{"compound": "hydroxylated monoclinic ZrO2(-111), with 4.5 bridging OH per nm²", "system": "surface Zr atom (bonded to 6 O, and to Cl of the adsorbate; 1.6 Å below the adsorbate-free surface's top heavy atom; one of 2 alike) beside reacted SiHCl3 (split into Cl2HSi (on O and Zr) and Cl (on Zr)), coverage 0.75 per nm²", "method": "r2SCAN+rVV10", "remark": "other products may be lower", "shortest bond length Zr-O [Å]": 2.03, "longest bond length Zr-O [Å]": 2.32, "bond length Zr-Cl (to the adsorbate) [Å]": 2.83}